Computed values

compound	symmetry	expt.	method	remark	result
YFePt6	P4/mmm	-	r²SCAN + SOC	-	magnetic anisotropy constant -5.44 MJ/m³; magnetic anisotropy energy -4.3 meV per magnetic atom
Mg6MnPt5	Immm	-	r²SCAN + SOC	-	magnetic anisotropy constant 0.40 MJ/m³; magnetic anisotropy energy 0.48 meV per magnetic atom; magnetic anisotropy field 4.3 T
CaHfNi10	Pmmm	-	r²SCAN + SOC	-	magnetic anisotropy constant 0.42 MJ/m³; magnetic anisotropy energy 0.040 meV per magnetic atom; magnetic anisotropy field 3.7 T; magnetic hardness parameter 2.55; bound on the energy product 16 kJ/m³
V12MnSi3	Pmmm	-	r²SCAN + SOC	-	magnetic anisotropy constant 0.014 MJ/m³; magnetic anisotropy energy 0.018 meV per magnetic atom
MnNiGa2	P4/mmm	-	r²SCAN + SOC	-	magnetic anisotropy constant 0.46 MJ/m³; magnetic anisotropy energy 0.15 meV per magnetic atom; magnetic anisotropy field 1.7 T; magnetic hardness parameter 1.10; bound on the energy product 96 kJ/m³
Ti2VGa3	Immm	-	r²SCAN + SOC	-	magnetic anisotropy constant 0.0082 MJ/m³; magnetic anisotropy energy 0.0048 meV per magnetic atom
Co5Si	P4/mmm	-	r²SCAN + SOC	-	magnetic anisotropy constant 0.53 MJ/m³; magnetic anisotropy energy 0.042 meV per magnetic atom; magnetic anisotropy field 0.95 T; magnetic hardness parameter 0.59; bound on the energy product 385 kJ/m³
FeAgGa	P4/nmm	-	r²SCAN + SOC	-	magnetic anisotropy constant 0.14 MJ/m³; magnetic anisotropy energy 0.038 meV per magnetic atom; magnetic anisotropy field 0.54 T; magnetic hardness parameter 0.64; bound on the energy product 85 kJ/m³
VMoPt6	C2/m	-	r²SCAN + SOC	-	magnetic anisotropy constant 0.50 MJ/m³; magnetic anisotropy energy 0.38 meV per magnetic atom
MnPd5Au2	I4/mmm	-	r²SCAN + SOC	-	magnetic anisotropy constant 0.14 MJ/m³; magnetic anisotropy energy 0.11 meV per magnetic atom
Ba2PdIrO6	I4/m	-	r²SCAN + SOC	-	magnetic anisotropy constant 13.2 MJ/m³; magnetic anisotropy energy 12 meV per magnetic atom
Zr3Fe2Pd	P4/mmm	-	r²SCAN + SOC	-	magnetic anisotropy constant -0.24 MJ/m³; magnetic anisotropy energy -0.077 meV per magnetic atom
Pd13Pt3	Amm2	-	r²SCAN + SOC	-	magnetic anisotropy constant 0.22 MJ/m³; magnetic anisotropy energy 0.021 meV per magnetic atom
FeNi3	P-6m2	FeNi3 (Pm-3m): magnetic anisotropy constant -0.0025 MJ/m³ (slowly cooled, ordered)	r²SCAN + SOC	-	magnetic anisotropy constant -1.20 MJ/m³; magnetic anisotropy energy -0.082 meV per magnetic atom
Hf3Zr3MnSb2	P-62m	-	r²SCAN + SOC	-	magnetic anisotropy constant 0.56 MJ/m³; magnetic anisotropy energy 0.68 meV per magnetic atom
Ca2Co2Ga	Immm	-	r²SCAN + SOC	-	magnetic anisotropy constant 0.22 MJ/m³; magnetic anisotropy energy 0.066 meV per magnetic atom
NbCo4Ga3	R-3m	-	r²SCAN + SOC	-	magnetic anisotropy constant -0.25 MJ/m³; magnetic anisotropy energy -0.038 meV per magnetic atom
Ta2MoCo9	P4/mmm	-	r²SCAN + SOC	-	magnetic anisotropy constant -0.072 MJ/m³; magnetic anisotropy energy -0.0070 meV per magnetic atom
VNi14Pt	P4/mmm	-	r²SCAN + SOC	-	magnetic anisotropy constant 0.36 MJ/m³; magnetic anisotropy energy 0.030 meV per magnetic atom; magnetic anisotropy field 1.9 T; magnetic hardness parameter 1.43; bound on the energy product 44 kJ/m³
BaPdIrO6	P312	-	r²SCAN + SOC	may be wrong, to judge by measurements	magnetic anisotropy constant 30.2 MJ/m³; magnetic anisotropy energy 26 meV per magnetic atom
Ge2VSe4	R-3m	-	r²SCAN + SOC	-	magnetic anisotropy constant 0.11 MJ/m³; magnetic anisotropy energy 0.10 meV per magnetic atom
ScMnSb2	P4/nmm	-	r²SCAN + SOC	-	magnetic anisotropy constant 0.23 MJ/m³; magnetic anisotropy energy 0.13 meV per magnetic atom
FePd3Au2	Cmmm	-	r²SCAN + SOC	-	magnetic anisotropy constant 0.39 MJ/m³; magnetic anisotropy energy 0.22 meV per magnetic atom; magnetic anisotropy field 1.8 T; magnetic hardness parameter 1.31; bound on the energy product 57 kJ/m³
Ba3CaFe2O9	P63/mmc	-	r²SCAN + SOC	-	magnetic anisotropy constant 0.020 MJ/m³; magnetic anisotropy energy 0.013 meV per magnetic atom